Formula; Functional; Energy relative to the starting structure [eV]
GaN: GaN with 2 N and 2 H added, in charge state +2, structure ad631c; PBEsol; -0.29
Si: silicon with 2 Cu and 1 Si added, structure 20ad9c; PBEsol; -1.41
Al2O3: α-Al2O3 with 1 Cl and 1 N added, and 3 O removed, structure 83323b; PBEsol; 0.15
SiO2: α-quartz with 2 B and 3 O added, in charge state −2, structure 780d2a; PBEsol; -1.10
HfO2: the (−111) surface of monoclinic HfO2 with 1 Cl, 1 O and 3 H added, structure 053d66; PBEsol; -4.87
MoS2: monolayer MoS2 with 1 Ni and 3 O added, structure 1c6d2d; PBEsol; -3.67
BN: monolayer hexagonal BN with 3 Si added, structure adcbe6; PBEsol; -0.88
SiC: 4H-SiC with 2 C and 1 O added, and 1 Si removed, structure 6d08db; PBEsol; -1.73